Simulation summary

hexagonal lithium cadmium borate, neutral lithium-on-cadmium antisite (Li_Cd), supercell size: 36 atoms, reference: pure elements by rev-vdW-DF2 (remark: doubtful: it includes the strain energy of another functional's geometry) → formation energy E_f -0.17 eV
Zr4P3S (R-3m), neutral S vacancy, 32-atom cell, from the pure elements by PBEsol → formation energy E_f 2.83 eV
NbWTi2C4 (R-3m), neutral W vacancy, 32-atom cell, from the pure elements by rev-vdW-DF2 (remark: doubtful: it includes the strain energy of another functional's geometry) → formation energy E_f 3.93 eV
Ag3Al5 (P2/m), neutral vacancy on the aluminum sublattice (V_Al) (next to 5 Ag and 7 Al), supercell of 32 atoms, under silver-rich conditions by MS-PBEl (remark: doubtful: it includes the strain energy of another functional's geometry) → formation energy E_f 0.80 eV